DFT results

crystal & space group & case & theory & remark & isotropic hyperfine coupling constant of ¹⁷⁷Hf [MHz] & ¹⁷⁷Hf anisotropic hyperfine parameter b (A∥ = a + 2b) [MHz] \\
\hline
monoclinic hafnium oxide & - & O–Nb complex (O$_\text{i}$–Nb$_\text{Hf}$), charge -2, spin 1/2, about C1 symmetry, nucleus: Hf with 7 O at 2.04 to 2.24 Å, 4.14 Å from the atom with the most spin & PBEsol on HSE06 geometries & hardly checked against measurements for such a metal; the isotropic part lacks core polarization & 5.05 & 0.44 \\
alpha-quartz silica & P3$_2$21, #154 & Hf–B complex (HfSi–BSi), charge 0, spin 1/2, about C1 symmetry, nucleus: Hf with 4 O at 1.90 to 2.03 Å, part of the defect, 2.03 Å from the atom with the most spin & r2SCAN on HSE06 geometries & the isotropic part lacks core polarization & -3.29 & 4.85 \\
ordered Hf$_{0.5}$Zr$_{0.5}$O$_2$ & Pc, #7 & Si–Al complex (SiHf–AlZr), polar orthorhombic phase, Hf and Zr in alternate (001) planes, charge 0, spin 1/2, about C1 symmetry, nucleus: Hf with 7 O at 2.09 to 2.25 Å, 3.66 Å from the atom with the most spin & r2SCAN on HSE06 geometries & a lower, rearranged state exists; the isotropic part lacks core polarization & -8.89 & 0.21 \\
HfSiO4 & I41/amd & Bi on Hf's site, charge 0, spin 1/2, about D2d symmetry, nucleus: Hf with 8 O at 2.09 to 2.26 Å, 6.6 Å from the atom with the most spin, mean of 4 alike & PBEsol on HSE06 geometries & the isotropic part lacks core polarization & 5.15 & 0.46 \\
C-type yttrium oxide & - & vacancy–Hf complex (VY–HfY), charge -1, spin 1/2, on the Y site with 6 O at a mean 2.28 Å and the Y site with 6 O at a mean 2.28 Å, about C1 symmetry, nucleus: Hf with 6 O at 1.98 to 2.27 Å, part of the defect, 5.67 Å from the atom with the most spin & r2SCAN on HSE06 geometries & this charge is never the stable one; the isotropic part lacks core polarization & -0.05 & 0.03 \\